First-principles data

crystal & space group & case & method & remark & ⁶⁹Ga isotropic hyperfine coupling [MHz] & Ga-69 dipolar hyperfine constant A$_{dip}$ (A∥ = A$_{iso}$ + 2A_dip) [MHz] \\
\hline
wurtzite GaN & P63mc & Be on Ga's site next to a vacancy of Ga, charge -2, spin 1, about C1 symmetry, nucleus: Ga with 4 N at 1.92 to 1.95 Å, 3.94 Å from the atom with the most spin & PBEsol on HSE06 geometries & the isotropic part lacks core polarization & -38.2 & 1.52 \\